Simulation summary

r²SCAN+rVV10 with HSE06 band edges predicts that a vacancy on the C sublattice (VC) in C12H6Li2O4 (dilithium naphthalenedicarboxylate) in P21/c (defect on 4e at 0.45, 0.23, 0.12, at the chemical potentials of the phases the host would decompose to) has a formation energy at the VBM for charge state +1 of 1.03 eV, a formation energy at the VBM for charge state 0 of 0.62 eV and a formation energy at the VBM for charge state -1 of 4.75 eV.
r²SCAN with HSE06 band edges gives a vacancy on the O sublattice (VO) in Ge3O4 in P42/mbc (Wyckoff site 8g, x = 0.33, y = 0.83, z = 0.25) (remark: further charges may be stable) an emission FWHM at 300 K for electron capture in charge state +1 of 0.56 eV.
r²SCAN gives a random alloy of LaCu0.75Al0.25O3 in R-3c an E_f of -2.6 eV atom⁻¹.
HSE gives P on Si's site next to a vacancy of Si in 4H-SiC in P63mc (remark: P_Si–v_Si can rearrange into a lower defect) a total spin moment for q = -1 of 2 μB, a total spin moment for q = -2 of 1 μB and a total spin moment for q = -3 of 0 μB.
r²SCAN with HSE06 band edges predicts that Eu substituting for Zn (EuZn) in Zn2Si2As3P in C2 (at the defect's most favorable μ limit) has a defect formation energy E^f for a mid-gap Fermi level of 2.27 eV.
r²SCAN predicts that a complex of Hf substituting for Ge and P substituting for Ge (HfGe–PGe) in alpha-quartz germanium dioxide has an E_bind for (Hf_Ge–P_Ge)^{+1} formed from Hf_Ge^{0} + P_Ge^{+1} (isolated defects minus complex) of 0.35 eV.
r²SCAN+rVV10 gives the (100) surface of In7AlSb8 in F-43m (ending in half a plane of In over 4 Sb, from the bulk band edges) a valence band maximum below the vacuum level of 4.5 eV.
r²SCAN+rVV10 gives BiZnMg in C2/m a mean atomic volume of 25 Å3/atom.
r²SCAN+rVV10 predicts that the Sb2Te2S(110) surface in Pnma (outermost layer Te, subsurface Te, Sb and Sb) has a mean in-plane tensile surface stress of 0.3 N/m.
r²SCAN with HSE06 band edges gives a vacancy on the N sublattice (VN) in SrSi6N8 in Imm2 (Wyckoff 4c, x = 0.21, y = 0, z = 0.56) (remark: further charges may be stable) a trap level Et − Ev (+2/+1) of 0.24 eV, a trap depth Ec − Et (+2/+1) of 4.21 eV, a trap level Et − Ev (+1/0) of 3.42 eV, a trap depth Ec − Et (+1/0) of 1.04 eV, a trap level Et − Ev (0/-1) of 3.79 eV and a trap depth Ec − Et (0/-1) of 0.67 eV.
RPA+ on HSE06's orbitals predicts that Li_i diffusion in CaF2 (calcium fluoride) (fluorite-type, +1 charge state) (remark: this method missed its lab check) has a migration barrier in all three dimensions of 1.23 eV.
HSE predicts that a vacancy on the O sublattice (VO) in Pd(NO3)2 (palladium nitrate) in P21/c (site multiplicity 4, Wyckoff letter e, coordinates 0.33 0.19 0.96) has a trap level Et − Ev (0/-1) of 3.30 eV and a trap depth Ec − Et (0/-1) of 0.24 eV.
HSE gives C substituting for As (CAs) in Al2InAs3 in Cc (4a position with (x, y, z) = (0.13, 0.26, 0.87)) a trap level Et − Ev (0/-1) of 0.04 eV and a trap depth Ec − Et (0/-1) of 1.99 eV.
r²SCAN with HSE06 band edges gives Zn vacancy in ZnBe2S3 in Fdd2 (remark: further charges may be stable) an emission FWHM at 300 K for electron capture in charge state -1 of 0.38 eV.
r²SCAN gives the PtLaO3(100) surface in Pbcm (outermost layer LaO2, subsurface O) a m_loc of the uppermost Pt sites of 0.51 μB.
HSE predicts that a complex of Ge substituting for Al and a vacancy on the O sublattice (GeAl–VO) in α-alumina (remark: Ge_Al–v_O(-3) can rearrange into a lower defect; Ge_Al–v_O can rearrange into a lower defect; shallow levels aren't counted) has a lowest stable net charge of -3 e.